Simulation summary

## amorphous phase of In-Ga-Zn-O with 1:3:6 cation stoichiometry, Zn atom (bonded to 4 O; 2.91 Å from the defect) at an O vacancy holding one H (charge +1; as H on metal; the missing O was bonded to 1 Ga and 2 Zn; nearest metals Zn at 1.8 Å, Ga at 1.8 Å, Ga at 2.8 Å, Zn at 2.9 Å and Zn at 3.4 Å)
r²SCAN results
remark: not checked against measurements; a learned potential made the glass; without the cell's charged background, about 0.2 eV higher per unit of positive charge; with the core hole its sign may differ
initial-state contribution to the Zn 1s binding energy shift from the average over Zn atoms in the defect-free film: 0.43 eV
Zn 1s BE shift (initial state only, same atom, defective minus pristine): 0.49 eV

## initially bare GaN(10-10), after replacing 2.0 N per nm² by 3 Br each, 0.99 nm² cell
r2SCAN+rVV10 results
vacuum level shift relative to the unmodified surface, referenced to the electrostatic potential deep in the slab: 1.21 eV

## AlN, arsenic substituting for aluminum, total magnetic moment 1 μB for q = +1 and 0 μB for q = 0
r²SCAN results
remark: one charge is never the lowest (negative U); such values missed their lab check
E(q = +1, Req of q = 0) − E(q = +1, Req of q = +1): 1.37 eV
E(q = 0, Req of q = +1) − E(q = 0, Req of q = 0): 1.29 eV

## dissociation of Ru(acac)3* into Ru(acac)2* and acac* on Ru(10-15) with 5.9 preadsorbed O atoms per nm², 1.69 nm² cell, acac: acetylacetonate
rev-vdW-DF2 results
remark: the layer rearranges into a higher form than its reference, and a lower one may exist; the search may have missed a lower arrangement of the layer
length of the breaking Ru-O bond in the transition state: 2.78 Å
imaginary frequency of the transition state (magnitude, rigid slab): 137 cm-1
net atomic Bader charges summed over the adsorbate in the transition state: -0.72 e
E_ZPE(TS) − E_ZPE(IS): -0.04 eV